Crystal  Symmetry  Functional  Remark  net spin moment [μ_B/atom]
hafnium tritelluride (HfTe₃)  P2₁/m  r²SCAN+D4  -  0.0
BeGaAl₂GeN₅  C222₁  r²SCAN  -  0.0
NaSc₆N₂  P3  r²SCAN  the magnetic order is undecided  0.0
CaZn₃Al₂  Cmmm  r²SCAN  -  0.0
Sc₂TeSe  R3m  r²SCAN  -  0.0
Mn₃Co₂Te  Cmcm  r²SCAN  -  0.0
Hf5O9F2  P21  r²SCAN  -  0.0
Au2Si9O19  Cmcm  HSE06  -  0.0
Th5AgIn2  I4/mcm  r²SCAN  -  0.0
LaCu₅P₃  Cmcm  r²SCAN  -  0.0
CuMn₂AlO₆  Ibca  r²SCAN+U  -  0.6
dibarium nitride (Ba₂N)  R-3m  r²SCAN+rVV10  -  0.0
Bi₂MgTe₄  R-3m  r²SCAN+rVV10  -  0.0
Ti₂NbN₄  P-3m1  r²SCAN  -  0.0
Ta₃Nb₂S₂  I4/mmm  PBEsol  -  0.0
Ni₃Si₄O₁₂  P-1  r²SCAN+U  -  0.0